Simulation summary

## amorphous In-Ga oxide (In:Ga = 1:1), O atom (bonded to 1 In and 2 Ga at 1.83 to 2.21 Å), defect-free, quenched sample 6
LAK on r²SCAN geometries results
remark: such values missed their lab check; a learned potential made the glass
electric quadrupole coupling constant C_Q of the O-17 nucleus: 6.34 MHz

## corundum (Al₂O₃), substitutional Ca impurity at the Al site complexed with a Cu interstitial, charge -1, spin 1/2, about C3 symmetry, nucleus: O with 4 Al at 1.80 to 2.00 Å, 4.42 Å from the atom with the most spin, mean of 3 alike
HSE06 results
remark: this charge is never the stable one
¹⁷O A_iso: -10.5 MHz
anisotropic ¹⁷O hyperfine coupling constant b (A∥ = a + 2b): -0.59 MHz
net unpaired spin inside the atomic Voronoi polyhedron: 0.005 electrons
atomic s spin population ρs (PAW sphere): 0.001 electrons
integrated p spin density inside the atomic PAW sphere: 0.002 electrons

## reaction Al(N(CH3)2)* → Al* + N(CH3)2* on Al/Rh-terminated RhAl(110) precovered with 15.8 Al per nm², periodic surface cell of 1.01 square nanometres
harmonic transition-state theory on optB88-vdW//rev-vdW-DF2 results
remark: the same calculation in rev-vdW-DF2 missed its lab check on clean surfaces' barriers; the surface itself rearranges
200 °C forward rate constant, log10(k/s⁻¹): 9.0
300 °C forward rate constant, log10(k/s⁻¹): 9.8
400 °C forward rate constant, log10(k/s⁻¹): 10.4
log10 of the reverse reaction rate per site in s⁻¹ at unit coverages and 300 °C: 12.3

## β-Si₃N₄(0001):F,NH (6.0 and 6.0 nm⁻²), F atom (bonded to Hf; one of 4 alike) of intact adsorbed HfF4, adsorbate coverage of 0.67 per nm²
PBEsol ΔSCF on r²SCAN+rVV10 geometries results
remark: not checked against measurements
F 1s XPS chemical shift referenced to the F atom bonded to Hf in the free HfF₄ molecule: -1.65 eV

## monoclinic HfO₂, substitutional Lu impurity at the Hf site complexed with a substitutional Ta impurity at the Hf site, charge -1, spin 1/2, about C1 symmetry, nucleus: O with 1 Ta at 2.03 Å and 2 Hf at 2.07 to 2.12 Å, 2.03 Å from the atom with the most spin
r²SCAN on HSE06 geometries results
CQ(¹⁷O): -1.49 MHz
net unpaired spin inside the atomic Voronoi polyhedron: 0.034 electrons

## an extra Ru atom in amorphous Ta50N32O18, relaxed from the largest voids, mean over sites
RPBE on r²SCAN geometries results
remark: not checked against measurements; a learned potential made the glass; an estimate, as the glass settled further at some sites; the glass settled further at some sites
incorporation energy with respect to bulk Ru: 0.96 eV

## SiH(CH₃)₃* dissociation to Si(CH₃)₃* and H* on the Mo(110) surface at a Cp precoverage of 2.3 nm⁻², periodic surface cell of 1.75 square nanometres
harmonic transition-state theory on RPBE//rev-vdW-DF2 results
remark: any barrier to entering the layer is left out; may be too fast, as any rise to the separated fragments isn't counted
log10 of the unblocked reaction probability per gas-surface encounter at 300 °C (no blocking by the layer): -12.0

## bond-breaking step CH₃CH₂OH* → CH₃CHOH* + hydrogen adatom on ruthenium (0001) with a preadsorbed CH₃ density of 5.9 nm⁻², periodic surface cell of 1.02 square nanometres
harmonic transition-state theory on RPBE//rev-vdW-DF2 results
remark: the reactant is unbound in this method, so this means little
200 °C forward rate constant, log10(k/s⁻¹): 0.9
300 °C forward rate constant, log10(k/s⁻¹): 2.8
400 °C forward rate constant, log10(k/s⁻¹): 4.2

## TiB₂ (P6/mmm), interstitial Ta diffusion
r2SCAN results
Bader atomic charge of tantalum in the transition-state configuration: 0.58 e
Ta magnetic moment at the saddle point: 0 Bohr magnetons
saddle-point relaxation volume: 27.6 Å3
minimum Ta-Ti distance at the transition state: 1.98 angstrom
minimum Ta-B distance at the transition state: 2.03 angstrom

## bare Co(0001), surface Co atom (bonded to 9 Co, and to In of the adsorbate; level with the adsorbate-free surface's top heavy atom; one of 2 alike) beside reacted InCl3 (split into In (on Co) and 3 × Cl (on Co)), coverage 1.19 per nm²
RPBE ΔSCF on r²SCAN+rVV10 geometries results
remark: its lab check passed, but had no case like this; its calibration, in a metal, may not carry over; other products may be lower; about the mean of a spin-split line
Co 2p3/2 core-level binding energy relative to EF (calibrated against one experimental peak): 778.18 eV

## a 6-atom Bi cluster on monolayer MoTe2, lowest heaped or upright form
r²SCAN+rVV10 results
shortest Bi-Bi distance in the cluster: 3.01 angstrom
d_min(Te_surf): 3.79 angstrom
Σq_Bader over the cluster atoms: 0.13 e
μ_spin(cluster), Hirshfeld: 0.0 Bohr magnetons
E_adh (vs. isolated cluster at its as-adsorbed geometry, positive if bound): 1.10 eV

## interstitial hydrogen in amorphous indium silicon oxide (In:Si = 14:1), EF at CBM, ½H₂ as reference state, 152-atom structure no. 3
HSE06 (relaxed in HSE06) results
remark: a learned potential made the glass; the activation energy is too high, to judge by measurements on In-Ga-Zn oxides
combined formation (lowest) and long-range migration energy, E_f + Eb, in the +1 charge state: -0.30 eV

## zinc-blende ZnSe (F-43m), As on Se's site, charge -1, atom: Se with 4 Zn at 2.43 to 2.49 Å, 4.0 Å from the defect
PBEsol ΔSCF on r²SCAN geometries results
remark: such values missed their lab check, which had only other elements
ΔEB(Se 3d) relative to the perfect crystal: -0.38 eV

## diffusion of the pair of substitutional Cu and a vacancy on Si sites along the Σ11 (113)[1-10] symmetric tilt grain boundary in fluorite CoSi2
PBEsol results
remark: not checked against measurements; a path might leave an antisite behind; a lower path may exist
migration energy barrier in the [11̄0] direction: 1.90 eV
lowest-direction migration energy relative to bulk: 0.27 eV
migration barrier in the easiest direction minus the bulk's, plus the segregation energy: -2.73 eV

## bond cleavage in CH₃CH₂OH* to yield CH₃CH₂O* and H* on Ir(111) with an acetylacetonate adlayer of 3.1 ligands nm⁻², 1.61 nm² cell, acac: acetylacetonate
harmonic transition-state theory on rev-vdW-DF2 results
remark: this method missed its lab check on clean surfaces' barriers; the layer has a lower arrangement that the search missed; the layer rearranges into a lower form than its reference; the search may have missed a lower arrangement of the layer
200 °C forward rate constant, log10(k/s⁻¹): 7.7
300 °C forward rate constant, log10(k/s⁻¹): 8.6
400 °C forward rate constant, log10(k/s⁻¹): 9.3

## reaction of F⁻ with the Si(SiH₃)₃–Cl cluster model of halogen-etched Si that breaks the Si–Cl bond in water, associative path, 1 extra explicit water, 1 M etchant
ωB97M-V/SMD//B3LYP-D4 results
remark: this method missed its lab check; no saddle was found, so a constrained structure stands in for it; with so few waters the separated reactants lie too high, so the etchant seems too reactive
electronic energy change from the separated reactants to the first transition state (forming the Si-F bond): -23.5 kJ/mol
electronic energy of TS2 (Si-Cl bond cleavage) relative to the separated reactants: -115.0 kJ/mol

## polar orthorhombic (Pca21) Hf₀.₇₅Zr₀.₂₅O₂ with Ge on 3.12% of the cation sites, zero pressure, one Hf₂₃Zr₈GeO₆₄ SQS
HSE06 on r²SCAN+rVV10 geometries results
remark: not checked against measurements
calculated band gap (counting any defect levels): 5.62 eV

## F-covered GaAs(110) at a coverage of 4.4 F atoms/nm², starting from the clean surface, in-plane supercell area: 1.35 nm2
r²SCAN+rVV10 results
remark: a rebuilt layer, which a real surface needn't reach; this method missed its lab check on level shifts
surface-modification-induced change in vacuum level relative to the electrostatic potential at the slab center: 0.90 eV

## wurtzite AlN (P6₃mc), substitutional Mg impurity at the Al site complexed with a substitutional Zr impurity at the Al site, charge 0, atom: N with 2 Al at 1.86 Å, 1 Zr at 1.99 Å and 1 Mg at 2.07 Å, 2.0 Å from the defect
HSE06 ΔSCF on r²SCAN geometries results
remark: such values missed their lab check
ΔEB(N 1s) relative to the perfect crystal: -0.40 eV

## zinc blende ZnO:Se with Se on 4.17% of anion sites, no applied stress or strain, modeled with a Zn₄₈O₄₆Se₂ cell
LDA results
remark: not checked against measurements
a lattice parameter: 4.531 angstrom

## amorphous In-Ga oxide (In:Ga = 2:1), O atom (of those within 4 Å) whose 1s level changes most at interstitial H (charge -1)
HSE06 ΔSCF on r²SCAN geometries results
remark: not checked against measurements; a learned potential made the glass; without the cell's charged background, about 0.2 eV higher per unit of positive charge; some sites aren't minima in HSE06; some sites include a lasting rearrangement of the glass; most sites probably have a lower form
O 1s XPS binding-energy shift from the element's mean in the defect-free film (32-site average): -0.34 eV
O 1s core-level shift (CLS) from the mean O 1s BE of the defect-free film, minimum across 32 sites: -0.91 eV
ΔBE(O 1s) relative to the O mean in the defect-free film (max of 32 sites): 0.58 eV
mean core-level binding-energy shift ΔEB of O 1s (10 sites bonded to 2 In and 1 Ga, zero at the O average of the defect-free film): -0.56 eV
mean core-level binding-energy shift ΔEB of O 1s (3 sites bonded to 2 In and 2 Ga, zero at the O average of the defect-free film): -0.25 eV
ΔEB(O 1s) relative to the O average in the defect-free film (mean of the 6 sites coordinated to 3 In): -0.25 eV

## amorphous In-Ga-Zn oxide (In:Ga:Zn = 3:1:1), Ga atom (neighbours O at 1.86, 1.87, 1.88 and 1.89 Å; nearest metal Ga at 2.98 Å; 3.97 Å from the defect) at an O vacancy with one H 3.0 Å away (charge 0; as H on metal; the missing O was bonded to 2 In, 1 Ga and 1 Zn; the metals nearest to the vacant site are In at 2.0 Å, In at 2.1 Å, In at 2.5 Å, Zn at 2.6 Å and Ga at 3.2 Å)
HSE06 on r²SCAN geometries results
remark: a learned potential made the glass; this form is never the stable one in HSE06
s contribution to the local spin moment in the PAW sphere: 0.003 electrons
p component of the local spin magnetization in the PAW sphere: 0.004 electrons
d spin density integrated over the atom's PAW sphere: 0.001 electrons

## HfN (Fm3̄m), isolated 0.39 nm thick (111) slab, 3-layer slab, Hf-terminated on both sides
RPBE on rescaled r²SCAN geometries results
electronic density of states at the Fermi energy, N(EF): 0.636 states/(eV atom)

## c-BN:C (F-43m) with C_N on 6.25% of N sites, 5.3×10²¹ cm⁻³, neutral dopants arranged periodically, fixed undoped r2SCAN cell, without spin-orbit interaction
LAK on r²SCAN geometries results
remark: not checked against measurements
shift of the valence band maximum on doping, referenced to the host atomic cores: 0.572 eV
remaining spectral weight at the top of the valence band: 85 %
proportion of the VBM wavefunction residing on C: 14 %
doping-induced conduction band edge shift (aligned at the host cores): 0.218 eV
conduction-band-edge spectral weight after doping: 99 %
C contribution to the conduction band minimum: 1.8 %